We ran B3LYP-D4/C-PCM on the first intermediate in the aqueous cleavage of the Si-Si bond of SiH3-SiH3 (a cluster model of silicon) by water (6 further explicit waters, in pure water, associative path; at this point: adduct) and found that its length of the Si–Si bond to the leaving group is 2.352 Å, its Si–O bond distance (new bond) is 1.970 Å and its angle θ between the newly formed bond and the bond to the leaving group (LG) is 93 deg.
We ran B3LYP-D4/C-PCM on the second intermediate in the aqueous cleavage of the Si-Si bond of Si(OH)-Si at a corner of a ten-atom cage cut from silicon and capped with H, as on a (111) face (a cluster model of silicon) by F⁻ with NH4⁺ (3 further explicit waters, etchant at 1 mol/L, its parts already together, associative path; at this point: with the bond broken and a new group on the center) and found that its length of the Si–Si bond to the leaving group is 2.945 Å, its Si–F bond distance (new bond) is 1.705 Å and its angle θ between the newly formed bond and the bond to the leaving group (LG) is 177 deg.
When the third transition state in the aqueous oxidation of the Si-Si bond of SiH2(OH)-SiH3 (a cluster model of silicon) by H2O2 with HCl (3 further explicit waters, etchant at 1 mol/L, its parts already together, multistep oxidation; at this point: 2 Si-O bonds form, Si-Si breaks, O-O breaks and H transfer) is calculated with B3LYP-D4/C-PCM, the length of the Si–Si bond to the leaving group is 2.460 Å, the imaginary frequency magnitude is 564 cm-1, the interatomic distance r(Si-O) for the developing bond is 2.885 Å and the angle of the bond being formed to the leaving-group bond is 98 deg.
We ran B3LYP-D4/C-PCM on the fourth transition state in the aqueous cleavage of the Si-Si bond of SiF3-Si(OH)3 (a cluster model of silicon) by HF2⁻ (3 further explicit waters, etchant at 1 mol/L, associative path; at this point: 2 H transfers) and found that its length of the Si–Si bond to the leaving group is 4.572 Å and its imaginary frequency magnitude is 482 cm-1.
When the first transition state in the aqueous oxidation of the Si-Si bond of SiH-Si at a corner of a ten-atom cage cut from silicon and capped with H, as on a (111) face (a cluster model of silicon) by H2O2 with NH3 (3 further explicit waters, etchant at 1 mol/L, its parts already together, multistep oxidation; at this point: Si-O forms) is calculated with B3LYP-D4/C-PCM, the length of the Si–Si bond to the leaving group is 2.346 Å and the imaginary frequency magnitude is 100 cm-1.
We ran B3LYP-D4/C-PCM on the first intermediate in the aqueous cleavage of the Si-Si bond of SiH(OH)-Si on an edge of a ten-atom cage cut from silicon and capped with H, as on a (100) face (a cluster model of silicon) by NH2O⁻ (3 further explicit waters, etchant at 1 mol/L, associative path; at this point: adduct) and found that its length of the Si–Si bond to the leaving group is 2.369 Å.
When the Si-Si bond oxidation intermediate of SiH(SiH3)2-SiH3 (cluster model of Si) with HO2⁻ in aqueous solution (4 further explicit waters, etchant at 1 mol/L, multistep oxidation; at this point: with the bond whole) is calculated with B3LYP-D4/C-PCM, the length of the Si–Si bond to the leaving group is 2.359 Å.
We ran B3LYP-D4/C-PCM on the fourth transition state in the aqueous oxidation of the Si-Si bond of SiF3-SiH3 (a cluster model of silicon) by HO2⁻ (3 further explicit waters, etchant at 1 mol/L, multistep oxidation; at this point: Si-O forms, Si-Si breaks, O-O breaks and H transfer) and found that its length of the Si–Si bond to the leaving group is 2.457 Å and its imaginary frequency magnitude is 419 cm-1.
We ran B3LYP-D4/C-PCM on the second transition state in the aqueous cleavage of the Si-Si bond of SiF2-Si on an edge of a ten-atom cage cut from silicon and capped with H, as on a (100) face (a cluster model of silicon) by water (helped by NH3) (3 further explicit waters, etchant at 1 mol/L, associative path; at this point: H transfer) and found that its length of the Si–Si bond to the leaving group is 2.356 Å and its imaginary frequency magnitude is 258 cm-1.
We ran B3LYP-D4/C-PCM on the first intermediate in the aqueous cleavage of the Si-Si bond of Si(OH)3-Si(SiH3)2GeH3 (a cluster model of SiGe) by HF (3 further explicit waters, etchant at 1 mol/L, associative path; at this point: adduct) and found that its length of the Si–Si bond to the leaving group is 2.358 Å, its Si–F bond distance (new bond) is 1.757 Å and its angle θ between the newly formed bond and the bond to the leaving group (LG) is 90 deg.
When the intermediate in the aqueous oxidation of the Si-Si bond of SiF3-Si(GeH3)3 (a cluster model of SiGe) by peracetic acid (3 further explicit waters, etchant at 1 mol/L, multistep oxidation; at this point: adduct) is calculated with B3LYP-D4/C-PCM, the length of the Si–Si bond to the leaving group is 2.358 Å, the Si–O bond distance (new bond) is 1.820 Å and the angle θ between the newly formed bond and the bond to the leaving group (LG) is 85 deg.
We ran B3LYP-D4/C-PCM on the first transition state in the aqueous cleavage of the Si-Si bond of SiH(NH2)2-SiH3 (a cluster model of silicon-rich nitride) by water (3 further explicit waters, in pure water, associative path; at this point: Si-O forms and 2 H transfers) and found that its length of the Si–Si bond to the leaving group is 2.337 Å, its imaginary frequency magnitude is 882 cm-1, its interatomic distance r(Si-O) for the developing bond is 3.026 Å and its angle of the bond being formed to the leaving-group bond is 66 deg.
We ran B3LYP-D4/C-PCM on the third transition state in the aqueous cleavage of the Si-Si bond of SiF3-Si(SiH3)2GeH3 (a cluster model of SiGe) by F⁻ (3 further explicit waters, etchant at 1 mol/L, associative path; at this point: Si-Si breaks) (remark: the vibrations don't confirm a saddle) and found that its length of the Si–Si bond to the leaving group is 3.667 Å and its imaginary frequency magnitude is 28 cm-1.
We ran B3LYP-D4/C-PCM on the first transition state in the aqueous oxidation of the Si-Si bond of Si(OH)3-Si(OH)3 (a cluster model of silicon) by peracetic acid (3 further explicit waters, etchant at 1 mol/L, multistep oxidation; at this point: Si-O forms) and found that its length of the Si–Si bond to the leaving group is 2.351 Å, its imaginary frequency magnitude is 71 cm-1, its interatomic distance r(Si-O) for the developing bond is 2.855 Å and its angle of the bond being formed to the leaving-group bond is 79 deg.
When the second intermediate in the aqueous cleavage of the Si-Si bond of Si(SiH3)(OH)2-SiH3 (a cluster model of silicon) by OH⁻ (1 further explicit water, etchant at 1 mol/L, associative path; at this point: with the bond broken and a new group on the center) is calculated with B3LYP-D4/C-PCM, the length of the Si–Si bond to the leaving group is 4.081 Å.
We ran B3LYP-D4/C-PCM on the second transition state in the aqueous cleavage of the Si-Si bond of Si(OH)3-Si(SiH3)(GeH3)2 (a cluster model of SiGe) by F⁻ (3 further explicit waters, etchant at 1 mol/L, associative path; at this point: Si-Si breaks) and found that its length of the Si–Si bond to the leaving group is 2.727 Å and its imaginary frequency magnitude is 102 cm-1.
When the first intermediate in the aqueous cleavage of the Si-Si bond of Si(SiH3)F2-SiH3 (a cluster model of silicon) by water (6 further explicit waters, in pure water, associative path; at this point: adduct) is calculated with B3LYP-D4/C-PCM, the length of the Si–Si bond to the leaving group is 2.359 Å, the Si–O bond distance (new bond) is 1.709 Å and the angle θ between the newly formed bond and the bond to the leaving group (LG) is 118 deg.
When the second intermediate in the aqueous cleavage of the Si-Si bond of Si(OH)3-Si(OH)3 (a cluster model of silicon) by HF (3 further explicit waters, etchant at 1 mol/L, associative path; at this point: with the bond broken and a new group on the center) is calculated with B3LYP-D4/C-PCM, the length of the Si–Si bond to the leaving group is 4.221 Å, the Si–F bond distance (new bond) is 1.611 Å and the angle θ between the newly formed bond and the bond to the leaving group (LG) is 168 deg.
We ran B3LYP-D4/C-PCM on the third transition state in the aqueous cleavage of the Si-Si bond of SiH(SiH3)(OH)-SiH3 (a cluster model of silicon) by F⁻ with NH4⁺ (3 further explicit waters, etchant at 1 mol/L, its parts already together, associative path; at this point: H transfer) and found that its length of the Si–Si bond to the leaving group is 4.024 Å and its imaginary frequency magnitude is 852 cm-1.
We ran B3LYP-D4/C-PCM on the second intermediate in the aqueous cleavage of the Si-Si bond of Si(OH)F-Si on an edge of a ten-atom cage cut from silicon and capped with H, as on a (100) face (a cluster model of silicon) by HF2⁻ with NH4⁺ (3 further explicit waters, etchant at 1 mol/L, its parts already together, associative path; at this point: with the bond broken and a new group on the center) and found that its length of the Si–Si bond to the leaving group is 4.251 Å.